Computed values

compound	symmetry	case	theory	non-dissociative N₂ adsorption energy with the RPBE functional [eV]
scandium titanium nitride ScTi₃N₄	Cmmm, orthorhombic	(201) slab	RPBE	-0.10
Tb3PSe2	Immm	(010) surface	RPBE	-0.21
zirconium molybdenum nitride Zr₅MoN₆	C2/m, monoclinic	(101̄) slab	RPBE	-0.64
Fe₅Co intermetallic	Cmmm, orthorhombic	(010) slab	RPBE	-0.37